We ran r2SCAN on a P–O defect pair (P_Si–Oᵢ) in α-quartz SiO₂ (space group P3₂21, No. 154) (spin magnetic moments of 1 and 0 μB in charge states 0 and -1, respectively, metastable in charge state -1) (remark: such values missed their lab check) and found that its luminescence band width at 0 K for capture of an electron by the defect with charge 0 is 0.68 eV and its emission FWHM at 0 K for hole capture in charge state -1 is 0.63 eV. We ran PBEsol on HSE06 geometries on a B–Ga defect pair (B_C–Ga_Si) in 4H-SiC (space group P6₃mc, No. 186) (4H polytype, charge -1, spin 1/2, on the hexagonal site of Si and the quasi-cubic site of C, about Cs symmetry, nucleus: C with 3 Si at 1.85 to 1.86 Å and 1 Ga at 1.98 Å, 3.28 Å from the atom with the most spin, mean of 2 alike) and found that its ¹³C Fermi contact term a is 6.85 MHz, its axial component b of the carbon-13 hyperfine tensor (A∥ = a + 2b) is 5.95 MHz and its site spin magnetisation (Voronoi-cell integration) is 0.056 electrons. We ran LC-ωPBE-D3(BJ)/SMD//B3LYP-D4 on the aqueous-phase hydrolysis of the Si-O linkage by H₃O⁺ in the Si(CH₃)(OH)₂-OSiH₃ cluster representing a low-κ organosilicate dielectric (1 M etchant, no further explicit water, associative path) (remark: this method missed its lab check; with so few waters the separated reactants lie too high, so the etchant seems too reactive) and found that its G(reactant complex) − G(separated reactants) at 25 °C is -11.8 kJ mol⁻¹, its first transition-state free energy referenced to the reactants at infinite separation (silicon–oxygen bond formation, 25 °C) is 64.3 kJ mol⁻¹, its ΔGIM relative to the sum of the isolated reactants (adduct intermediate, T = 25 °C) is 51.0 kJ mol⁻¹, its Gibbs free energy of TS2 (Si–O bond cleavage) relative to the separated reactants at 25 °C is 56.6 kJ mol⁻¹ and its relative Gibbs energy of the post-reaction complex (25 °C, separated reactants as zero) is 20.5 kJ mol⁻¹. We ran r2SCAN on a Li–Li defect pair (Li_Ga–Liᵢ) in β-Ga₂O₃ (q = -1, 6-fold coordinated Ga site, host Ga–O bond lengths 1.94–2.08 Å) and found that its average net Bader charge of 2 oxygen atoms at a distance of 1.8 Å from the defect centre is -1.35 e, its Q_O (Bader, single atom at r = 1.9 Å from the defect centre) is -1.34 e, its average net Bader charge of 3 oxygen atoms at a distance of 2.5 Å from the defect centre is -1.32 e, its Q_O (Bader, single atom at r = 3.0 Å from the defect centre) is -1.34 e, its mean Bader charge on the 3 Ga atoms in the lower-valued of 2 groups at 3.0 Å from the defect centre is 1.88 e and its 2-atom average QTAIM charge for the higher-valued of 2 kinds of Ga site 3.0 Å from the defect centre is 2.00 e. We ran transition-state theory with Eckart tunneling on ωB97M-V//ωB97X-D3(BJ) on the gas-phase reaction Ru(cyclo[CHCHCHCHN])(EtCp) + Si(OH)3(Si(OH)3) → Ru(cyclo[CHCHCHCHN])(Si(OH)3) + Si(OH)3(cyclo[C(CH2CH3)CHCHCHCH]) (second reactant: a molecular model of an oxygen vacancy, which is an Si-Si bond; surface modeled: silica) (remark: not checked against measurements; in ωB97M-V at 300 °C it's limited by the products' separation, so only an upper bound; the new group bends back onto the metal, which a surface may not allow) and found that its log10(k∞/cm³ molecule⁻¹ s⁻¹) at 100 °C is -48.2, its log10(k∞/cm³ molecule⁻¹ s⁻¹) at 200 °C is -39.8, its log10(k∞/cm³ molecule⁻¹ s⁻¹) at 300 °C is -34.3 and its log10(k∞/cm³ molecule⁻¹ s⁻¹) at 400 °C is -30.5. We ran PBEsol on r2SCAN geometries on vacancy-assisted Cd migration in ZrSi₂ (space group Cmcm, No. 63) (on Si's site, paired with a Si vacancy, axes c < a < b) (remark: not checked against measurements; activation energies built on it missed their lab check) and found that its migration energy in the (010) plane is 1.12 eV, its Em (3D), upper bound is 2.32 eV and its highest saddle-point energy for solute jumps, relative to the most stable solute–vacancy pair is 0.72 eV. When B-site K in c-BAs is calculated with r2SCAN (remark: this charge state isn't settled), the m_loc(K), q = +1, PAW-sphere projection is 0.05 μB. We ran r2SCAN on O interstitial close to the Ge(001)/HfO₂ interface (0.5 Å into the Ge from interface 1, the upper (001) face of Ge against HfO2, bonded to 2 Ge at charge +2, bonded to 1 Ge + 1 Hf at charge -2, Fermi level at the VBM of Ge, against O2 molecules) (remark: one site in one model; the defect moves or rebonds away from this site; its depth differs with its charge; not checked against measurements) and found that its ΔEf, charge state -1 is -1.86 eV and its ΔEf, charge state -2 is -1.76 eV. We ran r2SCAN+rVV10 on a 6-atom Nb cluster on bare monoclinic HfO2(-111) (lowest heaped or upright form) and found that its shortest Nb-Nb distance in the cluster is 2.29 Å, its shortest distance to a surface O atom is 2.14 Å, its net atomic charge summed over the cluster, Bader method is 1.14 e, its Σm_Hirshfeld over the cluster atoms (spin only) is 0.1 μB and its cluster adhesion energy referenced to the unrelaxed gas-phase cluster in its supported shape (positive means bound) is 8.74 eV. When O-site Br in LiNbO3-type LiTaO₃ is calculated with HSE06 (remark: the host's gap is unsure; this method missed its lab check), the (+1/+3) level relative to the valence band maximum is 1.47 eV, the (+1/+3) level's depth below the conduction band minimum is 3.95 eV, the (0/+1) level relative to the valence band maximum is 5.18 eV and the (0/+1) level's depth below the conduction band minimum is 0.25 eV. We ran HSE06//r2SCAN+rVV10 on tetragonal SrTiO₃(001) in a reconstructed, hydroxylated SrO-terminated form with OH shared between two Sr and lattice OH, after adsorption of 1.7 HF nm⁻² (periodic surface cell, 1.21 nm² in area) and found that its valence band edge of the top half of the slab, referenced to the vacuum level is -6.32 eV and its LUMO level of the upper half of the slab relative to vacuum is -2.58 eV. We ran HSE06 on a Fe–Li defect pair (Fe_Ga–Liᵢ) in wurtzite GaN (charge 0, spin 2, about Cs symmetry, nucleus: Ga with 4 N at 1.91 to 1.96 Å, 3.15 Å from the atom with the most spin, mean of 2 alike) (remark: the isotropic part lacks core polarization) and found that its ⁶⁹Ga isotropic hyperfine coupling is 10.3 MHz and its axial hyperfine coupling constant b of ⁶⁹Ga (with A∥ = a + 2b) is 0.95 MHz. We ran r2SCAN on the Ni-Cl pair (Ni on Cu's site and Cl on Cu's site) in Cu (space group Fm-3m) (108-site supercell, 2.24 Å apart, on lattice sites 2.53 Å apart, sharing 4 host neighbours) and found that its minimum Cl-Cu distance is 2.49 Å and its displacement of Cl from the ideal lattice site is 0.35 Å. When holmium-doped tetragonal HfO₂ (space group P42/nmc) with Ho on 6.25% of its cation sites and compensating vacancies on 1.56% of its O sites (0 GPa, Hf₃₀Ho₂O₆₃ quasirandom supercell, single configuration) is calculated with r2SCAN+rVV10 (remark: not checked against measurements), the orientationally averaged ε∞ is 4.73. We ran PBEsol ΔSCF on r2SCAN+rVV10 geometries on a C atom (in C4H9O; bonded to O and 3 C) of reacted Hf(OtBu)4 (split into C12H27HfO3 (on O) and C4H9O (on Mo)) on Mo(110) slab with a p(2×1) array of O adatoms in threefold-coordinated hollows (½ monolayer) (surface coverage 0.55 nm⁻²) (remark: its lab check passed, but had no case like this; other products may be lower) and found that its C 1s core-level binding energy (CLBE, Fermi-level reference, aligned to one measured peak) is 286.09 eV. When an O atom (bonded to 1 In and 2 Ga; 2.99 Å from the defect) at an O vacancy with two H 2.1 and 4.1 Å away (charge +2; as one H on metal and a hydroxyl; the missing O was bonded to 1 In and 2 Ga; the metals nearest to the vacant site are Ga at 2.4 Å, In at 2.5 Å, Ga at 2.6 Å, In at 3.2 Å and In at 3.3 Å) in In-Ga-Zn oxide (amorphous, 3:2:1 metal atomic ratio) is calculated with HSE06 on r2SCAN geometries (remark: such values missed their lab check; a learned potential made the glass), the C_Q (e²qQ/h) of ¹⁷O is 5.78 MHz. When a freestanding (010)-oriented Hf₀.₅Zr₀.₅O₂ thin film 6 cation layers thick, cut from the ferroelectric orthorhombic Pca2_1 phase (polar axis c, Hf and Zr in alternate planes, 2×1 cell, bare, doped with 2 N for O and 1 O vacancy per 53 Å² cell, dopants in the second cation layer) is calculated with LDA on r2SCAN+rVV10 geometries (remark: not checked against measurements), the N solution energy E_sol (NH₃ as source, H₂O as by-product) is 2.621 eV per N and the dopant-induced shift in the vacuum-level step ΔE_vac (dopant side minus far side) is -0.29 eV. When the elementary step cyclo[C(CHCHO)CHCHCHCH]* + O* -> cyclo[C(CHCO)CHCHCHCH]* + OH* on the Rh(100) surface is calculated with harmonic transition-state theory on rev-vdW-DF2 (remark: this method missed its lab check on barriers), the log10 of the forward rate constant in s⁻¹ at 200 °C, per site at unit coverages is 2.2, the log10 of the forward rate constant in s⁻¹ at 300 °C, per site at unit coverages is 4.0, the log10 of the forward rate constant in s⁻¹ at 400 °C, per site at unit coverages is 5.2 and the log10 of the reverse rate constant in s⁻¹ at 300 °C, per site at unit coverages is 3.4. When gaseous AlCl2(NMe2) (name: dichloro(dimethylamido)aluminium) is calculated with G0W0@ωB97X-D3(BJ)//ωB97X-D3(BJ) (remark: not checked against measurements), the binding energy of occupied level 2 counted down from the HOMO, degenerate levels counted once is 11.9 eV, the binding energy of occupied level 3 counted down from the HOMO, degenerate levels counted once is 12.2 eV, the binding energy of occupied level 4 counted down from the HOMO, degenerate levels counted once is 12.3 eV, the binding energy of occupied level 5 counted down from the HOMO, degenerate levels counted once is 12.6 eV, the binding energy of occupied level 6 counted down from the HOMO, degenerate levels counted once is 12.7 eV and the binding energy of occupied level 7 counted down from the HOMO, degenerate levels counted once is 13.4 eV. We ran r2SCAN on an O atom (bonded to 1 In and 2 Ga; to 2 In and 2 Ga without the defect; 2.19 Å from the defect) at an O vacancy (charge +2; the missing O was bonded to 2 Ga and 1 Zn; nearest metals Ga at 2.0 Å, Ga at 2.3 Å, Ga at 2.6 Å, Zn at 2.7 Å and In at 3.4 Å) in In-Ga-Zn oxide (amorphous, 1:4:1 metal atomic ratio) (remark: not checked against measurements; a learned potential made the glass; includes a lasting rearrangement of the glass; without the cell's charged background, about 0.2 eV higher per unit of positive charge; with the core hole its sign may differ) and found that its initial-state O 1s core-level shift (CLS) from the mean O binding energy in the defect-free film is 0.63 eV and its ΔEB(O 1s, initial state) with respect to the same site in the defect-free cell is 0.33 eV. When a Ga–Mg defect pair (Ga_Al–Mg_Al) in corundum (Al₂O₃) (charge -1, atom: Ga with 6 O at 1.87 to 2.10 Å, part of the defect) is calculated with HSE06 ΔSCF on r2SCAN geometries (remark: such values missed their lab check, which had only other elements), the Ga 2p core-level shift with respect to Ga_Al in the 0 charge state is -0.50 eV. We ran HSE06 on a C vacancy with added 2 H near the interface of nitrided SiO2 on the polar faces of 4H-SiC (3.8 Å deep on the 4H-SiC side of interface 1, nitrided SiO₂/Si-face 4H-SiC(0001)) (remark: one site in one model; shallow levels aren't counted) and found that its lowest-formation-energy charge state with the Fermi level at the valence band edge of 4H-SiC is 2 e and its q(EF = EC), 4H-SiC is -2 e. We ran rev-vdW-DF2 on SiH₃Cl* dissociation into SiH₃* and Cl* on Si-terminated TaSi₂(101̄2) with 7.9 preadsorbed Br atoms per nm² (slab area 1.53 × 10⁻¹⁴ cm² per cell) (remark: this method missed its lab check on clean surfaces' barriers; the surface itself rearranges; the layer rearranges into a lower form than its reference; an adsorbed state may be short-lived; the layer has a lower arrangement that the search missed; the layer rearranges into a higher form than its reference, and a lower one may exist; may include a further rebuilding of the surface) and found that its reverse activation energy relative to the separately adsorbed products is 0.63 eV. We ran HSE06 ΔSCF on r2SCAN+rVV10 geometries on a C atom (in C11H24HfN3; bonded to H, 2 C and Hf; one of 5 alike) of reacted HfCp(NMe2)3 (turned into C11H24HfN3 (with H from the slab, on O)) on β-Si3N4(0001) with 6.0 OH and 6.0 NH per nm² (coverage 0.67 per nm²) (remark: not checked against measurements; the surface is metastable, as it has a lower form; other products may be lower) and found that its C 1s core-level shift with respect to C bound to H, 2 C and Hf in gas-phase CpHf(NMe2)3 is -0.25 eV.